Simulation summary

When MnPb2O4 in P-421c is calculated with AM05, the Mn spin magnetic moment m_s is 2.31 μB. As measured, MnNi (CuAu (L1_0) type, P4/mmm) has an ordered moment of 4 μB (for Mn, 77 K, neutron diffraction). When MnNi in P4/mmm is calculated with PBE+D3, the Mn spin magnetic moment m_s is 2.96 μB and the Ni spin magnetic moment m_s is 0.00 μB. When hexagonal MnPtGa in P63/mmc is calculated with rVV10, the Mn spin magnetic moment m_s is 3.57 μB. In experiments on Mn3B4 (Immm), the ordered moment is 2.92 μB (orthorhombic, for Mn, 4.2 K, Mn I site). We ran GGA-PBE on Mn3B4 in Immm and found that its Mn spin magnetic moment m_s is 1.66 μB. When MnIrSn in F-43m is calculated with HSE06+D3, the Mn spin magnetic moment m_s is 4.14 μB. We ran r2SCAN0 on K2Mn(SO4)2·2H2O in P-1 and found that its Mn spin magnetic moment m_s is 4.32 μB. When Be3Mn4Si3O12S in P-43n is calculated with r2SCAN+U, the Mn spin magnetic moment m_s is 4.11 μB. We ran PBE+U on MnGeP2 in I-42d and found that its Mn spin magnetic moment m_s is 4.26 μB.